Computed values

an isolated neutral La–Ir atom pair (screened-to-unscreened ratio of the internuclear potential, for the lowest state found) was studied in scalar-relativistic r²SCAN (remark: not checked against measurements; r2SCAN's free La atom has a configuration that isn't the lowest in ωB97M-V; lacks spin-orbit coupling, which matters here), where its screening function (1.1 Å apart) equals 0.00338, its screening function (1.2 Å apart) equals 0.00223, its screening function (1.3 Å apart) equals 0.00144, its screening function (1.4 Å apart) equals 0.000892, its screening function (1.5 Å apart) equals 0.000509 and its screening function (1.6 Å apart) equals 0.000242.
Within scalar-relativistic r²SCAN, an isolated Si⁰–Si⁰ atom pair (screened-to-unscreened ratio of the internuclear potential, for the lowest state found) (remark: not checked against measurements) is found to have a screening function (0.4 Å apart) of 0.136, a screening function (0.45 Å apart) of 0.118, a screening function (0.5 Å apart) of 0.0978, a screening function (0.6 Å apart) of 0.0659, a screening function (0.7 Å apart) of 0.0457 and a screening function (0.8 Å apart) of 0.0328.
Within scalar-relativistic r²SCAN, an isolated neutral Fe–Zr atom pair (screened-to-unscreened ratio of the internuclear potential, for the lowest state found) (remark: not checked against measurements; r2SCAN's free Zr atom has a configuration that isn't the lowest in CCSD(T)) is found to have a screening function (0.9 Å apart) of 0.00980, a screening function (1 Å apart) of 0.00625, a screening function (1.1 Å apart) of 0.00392, a screening function (1.2 Å apart) of 0.00235, a screening function (1.3 Å apart) of 0.00129 and a screening function (1.4 Å apart) of 0.000582.
Within scalar-relativistic r²SCAN, an isolated neutral B–Sr atom pair (screened-to-unscreened ratio of the internuclear potential, for the lowest state found) (remark: not checked against measurements) is found to have a screening function (0.9 Å apart) of 0.0224, a screening function (1 Å apart) of 0.0158, a screening function (1.1 Å apart) of 0.0111, a screening function (1.2 Å apart) of 0.00790, a screening function (1.3 Å apart) of 0.00569 and a screening function (1.4 Å apart) of 0.00414.